DFT results

At the HSEsol level, CaMg3CdTe5 [P1] shows an average volume per atom of 35.1 Å3/atom.

At the r2SCAN with independent particles and HSE06's gap, where absorption reaches 1 per μm level, M-type LuTaO4 [C2/c] (gap: HSE06, wavelength: 589, thickness: 500) (remark: by direct transitions alone, 0.27 eV above the indirect gap) shows a photon energy at which the absorption coefficient reaches 1 μm⁻¹ of 5.98 eV.